SrMgZn(101) surface [No. 129] (t_film = 7.9 Å) was studied in DFT-LDA (remark: doubtful: it includes the strain energy of another functional's geometry), where its γ_surf equals 0.76 J/m^2.
Within HISS, Nb8Fe(010) surface [No. 69] (t_film = 19.4 Å) (remark: doubtful: it includes the strain energy of another functional's geometry) is found to have a γ_surf of 2.55 J/m^2.